First-principles data

When a La substitutional on Hf paired with a Li interstitial (La$_\text{Hf}$–Li$_\text{i}$) in monoclinic HfO$_2$ (space group #14) (ground-state structure at each charge state q) is calculated with HSE06 (remark: the supercell may bias an open shell's anisotropy; not checked against measurements), the slope of defect formation energy vs. (001) biaxial tensile strain, charge state +1, Fermi level at VBM is -242 meV/% and the linear coefficient of E$_f$(ε) for uniaxial stress in the [100] direction, ε > 0 in tension, charge state +1, ε$_F$ at the VBM is -64 meV/%.